r2SCAN+rVV10 and r2SCAN gives Ba2TmInSe5 [Cmc2_1, orthorhombic] an elastic constant C44 of 20.7 GPa, an elastic constant C55 of 34.1 GPa and an elastic constant C66 of 26.2 GPa.

r2SCAN and HSE06 gives Gd2WO6 [P2_12_12_1, orthorhombic] an elastic constant C11 of 233 GPa, an elastic constant C12 of 103 GPa, an elastic constant C13 of 109 GPa, an elastic constant C22 of 228 GPa, an elastic constant C23 of 93.3 GPa and an elastic constant C33 of 213 GPa.

DFT (r2SCAN) predicts that ScNb3(PO4)6 [R3, rhombohedral] has an elastic constant C15 of 0.4 GPa.

r2SCAN+rVV10 and r2SCAN predicts that pharmacolite (CaHAsO4·2H2O) has an elastic constant C46 of -2.1 GPa.

DFT (r2SCAN) gives Mg4B6O12S [I-43m, cubic] an elastic constant C11 of 267 GPa, an elastic constant C12 of 131 GPa and an elastic constant C44 of 86.9 GPa.

r2SCAN+rVV10 and r2SCAN predicts that ordered Hg0.5Cd0.5Te [Cm, monoclinic] has an elastic constant C44 of 11.5 GPa, an elastic constant C55 of 16.2 GPa, an elastic constant C66 of 10.9 GPa, an elastic constant C15 of 6.5 GPa, an elastic constant C25 of -3.1 GPa and an elastic constant C35 of -1.1 GPa.

DFT (r2SCAN) predicts that niobium iron antimonide [F-43m, cubic] has an elastic constant C11 of 342 GPa, an elastic constant C12 of 97.8 GPa and an elastic constant C44 of 71.8 GPa.

r2SCAN+rVV10 and r2SCAN gives HgCd2Te3 [Cc, monoclinic] an elastic constant C11 of 64.8 GPa, an elastic constant C12 of 33.9 GPa, an elastic constant C13 of 30.1 GPa, an elastic constant C22 of 64.9 GPa, an elastic constant C23 of 30.1 GPa and an elastic constant C33 of 69.0 GPa.

r2SCAN+U and HSE06 predicts that Ni2ZrSnO6 [R3, rhombohedral] has an elastic constant C11 of 310 GPa, an elastic constant C12 of 148 GPa, an elastic constant C13 of 135 GPa, an elastic constant C33 of 268 GPa, an elastic constant C44 of 96.5 GPa and an elastic constant C14 of -6.0 GPa.

DFT (r2SCAN) gives Ca4ZnO5 [I4, tetragonal] an elastic constant C11 of 218 GPa, an elastic constant C12 of 92.1 GPa, an elastic constant C13 of 62.9 GPa, an elastic constant C33 of 188 GPa, an elastic constant C44 of 73.7 GPa and an elastic constant C66 of 69.1 GPa.

r2SCAN and PBEsol+U gives NiAsF [P21] an elastic constant C11 of 152 GPa, an elastic constant C12 of 80.6 GPa, an elastic constant C13 of 64.4 GPa, an elastic constant C22 of 122 GPa, an elastic constant C23 of 79.1 GPa and an elastic constant C33 of 150 GPa.

DFT (r2SCAN) gives Sr6(BP4O16)(PO4) [I-4c2, tetragonal] an elastic constant C11 of 118 GPa, an elastic constant C12 of 48.0 GPa, an elastic constant C13 of 49.1 GPa, an elastic constant C33 of 148 GPa, an elastic constant C44 of 37.9 GPa and an elastic constant C66 of 29.3 GPa.